DFT results

## orthorhombic CuTi4O2 in Cmcm
r²SCAN results
phonon-limited resistivity at 300 K along the most conductive direction (r2SCAN, with any spin-orbit correction): 56.56 uOhm cm

## trigonal Rh3Zr2Li in P-3m1
r²SCAN results
phonon-limited resistivity at 300 K along the most conductive direction (r2SCAN, with any spin-orbit correction): 10.20 uOhm cm

## trigonal BaSi2 in P-3m1
r²SCAN results
phonon-limited resistivity at 300 K along the most conductive direction (r2SCAN, with any spin-orbit correction): 27.65 uOhm cm

## Zr2MoIn in P4/mmm
r²SCAN results
phonon-limited resistivity at 300 K along the most conductive direction (r2SCAN, with any spin-orbit correction): 29.98 uOhm cm

## tetragonal Al2Tc3 in P4/nmm
r²SCAN results
phonon-limited resistivity at 300 K along the most conductive direction (r2SCAN, with any spin-orbit correction): 15.65 uOhm cm

## Heusler ScCu2Ga in Fm-3m
r²SCAN results
phonon-limited resistivity at 300 K along the most conductive direction (r2SCAN, with any spin-orbit correction): 17.49 uOhm cm

## A15 Mo3Ge
r²SCAN results
phonon-limited resistivity at 300 K along the most conductive direction (r2SCAN, with any spin-orbit correction): 15.32 uOhm cm

## tetragonal RhNiAs in P4/nmm
r²SCAN results
phonon-limited resistivity at 300 K along the most conductive direction (r2SCAN, with any spin-orbit correction): 12.48 uOhm cm

## TiV2C3 in P-3m1, spin-orbit: if heavy
r²SCAN results
phonon-limited resistivity at 300 K along the most conductive direction (r2SCAN, with any spin-orbit correction): 47.52 uOhm cm
ρ_max/ρ_min over directions (r2SCAN, SOC-corrected where applicable): 1.10
phonon-limited resistivity at 77 K from the Ziman formula (r2SCAN, including any spin-orbit correction): 4.21 uOhm cm
d ln ρ_e-ph/dT at T = 300 K (r2SCAN, SOC-corrected where applicable): 0.431 % per K
Drude relaxation time at 300 K (r2SCAN, with any spin-orbit correction): 5.5 fs
plasma frequency ω_p (r²SCAN, with any spin-orbit correction): 4.25 eV

## trigonal Ga4Cu2Ho3 in P3m1
r²SCAN results
phonon-limited resistivity at 300 K along the most conductive direction (r2SCAN, with any spin-orbit correction): 40.88 uOhm cm

## orthorhombic CuSi in Immm
r²SCAN results
phonon-limited resistivity at 300 K along the most conductive direction (r2SCAN, with any spin-orbit correction): 6.75 uOhm cm
phonon-limited mass resistivity at 300 K: 41.1 μΩ cm g/cm³

## tetragonal NbTi4N4 in I4/m
r²SCAN results
phonon-limited resistivity at 300 K along the most conductive direction (r2SCAN, with any spin-orbit correction): 32.21 uOhm cm

## B11 CuTi
r²SCAN results
phonon-limited resistivity at 300 K along the most conductive direction (r2SCAN, with any spin-orbit correction): 16.32 uOhm cm

## tetragonal RuTm2 in I4/mcm
r²SCAN results
phonon-limited resistivity at 300 K along the most conductive direction (r2SCAN, with any spin-orbit correction): 26.58 uOhm cm

## orthorhombic Ti3SiO in Cmcm
r²SCAN results
phonon-limited resistivity at 300 K along the most conductive direction (r2SCAN, with any spin-orbit correction): 21.53 uOhm cm

## monoclinic Sc5S6 in C2/m
r²SCAN results
phonon-limited resistivity at 300 K along the most conductive direction (r2SCAN, with any spin-orbit correction): 23.32 uOhm cm